DFT results

Task: estimate the r²SCAN result for a vacancy on the C sublattice near the nitrided SiO2/4H-SiC interface on the polar faces (0.8 Å into the 4H-SiC from interface 2, the C face, (000-1), of 4H-SiC against nitrided SiO2, at a site bonded to 1 O + 3 Si) (remark: one site in one model; the defect moves or rebonds away from this site; the same calculation in HSE06 missed its lab check).
Answer: thermodynamic transition level ε(+2/0) relative to the 4H-SiC valence band maximum 0.43 eV